Calculated properties

Within PET-OMat-S (machine-learned potential), Ca2La4CoNi3 in Cm (biaxially strained by +1% in the (001) plane) is found to have a strain energy E_s of 0.969 meV per atom and an average in-plane stress (tensile positive) of 0.576 GPa.